Rb8In27Sb19 (R3m) by r2SCAN+rVV10 => G 19 GPa, E-modulus 49 GPa
Hf₄S₈Zn (F4̄3m) by r2SCAN+rVV10, from the optical spectrum => free-carrier plasma frequency ω_p 3.28 eV
B₂MgNiO₆ (R3̄) by r2SCAN+U => net magnetic moment μ 0.00 Bohr magnetons per atom
CuAu3Ga3AlTe8 (P-4) by DFT-r2SCAN => net magnetic moment μ 0.00 Bohr magnetons per atom
BCMoSc (Cmcm) by DFT-PBEsol => net magnetic moment μ 0.00 Bohr magnetons per atom
cubic Mn3Ga (Fm-3m) by OFR2 => mass density 8.10 g/cc, DOS at the Fermi level 0.63 per eV per atom; vs measured: Mn3Ga (tetragonal, I4/mmm): density 7184 kg/m³ (300 K, from X-ray cell)
Si₃Tc₅ (I4/mcm) by DFT-PBEsol => mass density 9.05 g/cc, energy above the lowest-energy combination of other phases 50 meV/atom, DOS at the Fermi level 0.87 per eV per atom; vs measured: Si3Tc5 (phase not stated): density 8.968 g/cm³ (X-ray)
Br₇I₃Li₂O₈W₄ (P1̄) by r2SCAN+rVV10 => mass density 5.45 g/cc, energy above the lowest-energy combination of other phases 29 meV/atom, cohesive energy of the solid 4.59 eV per atom
AlCsS₂ (C2/c), temperature: 300 by DFT-r2SCAN => c-axis phonon thermal conductivity κ_ph at T = 300 K (Boltzmann transport equation, r²SCAN meta-GGA) 6.56 W m-1 K-1
C₂Ta₃ (P3̄m1) by DFT-r2SCAN => volume 12.8 Å^3/atom
Pd5Ag2Au5 (P-4m2), (113) surface by DFT-r2SCAN => work function 5.11 eV
N₄OTi₄(001) surface (I4/m) by DFT-r2SCAN => surface energy γ 1.30 J m-2
IrRu₂ (Cmcm), wavelength: 633, thickness: 10 by DFT-PBEsol => minimum principal-axis plasma energy ħω_p,min 6.79 eV, middle principal plasma frequency normalised by the highest 1, reflectivity R(λ = 633 nm) 76 %, plasmonic quality factor −ε_1/ε_2 at 633 nm 0.56, CIELAB lightness 89, a* (redness/greenness) 1
CuAl3Se (R-3m) by DFT-r2SCAN => formation energy -0.35 eV per atom
monoclinic GaAlO3 (C2/m), temperature: 300, grain: 20 by Boltzmann equation in PET-MAD, on a structure that the potential relaxed and DFT didn't => mean lattice thermal conductivity κ_L at 300 K (BTE, machine learning potential) 24.99 W m-1 K-1, lattice thermal conductivity (LTC) along the highest-LTC direction, MLFF-based BTE, 300 K 33.75 W m-1 K-1, lattice thermal conductivity along the least conductive direction at 300 K (BTE, machine-learned potential) 18.18 W m-1 K-1, max/min LTC anisotropy at 300 K (MLIP-BTE) 1.86, direction-averaged LTC in the isotopically pure limit at 300 K (MLP-based phonon BTE) 25.35 W m-1 K-1, phonon ⟨Γ/ω⟩ at 300 K (MLIP, BTE) 0.95 %
Mg₂MnO₈Ti₃ (P2₁3), double counting: following, bands: pbesol, kelvin: 600 by PBEsol+DMFT at 600 K, paramagnetic, with an assumed rate for phonons => electrical resistivity at 600 K from dynamical mean-field theory 825 micro-ohm cm, thermopower at 600 K from DMFT -39 uV/K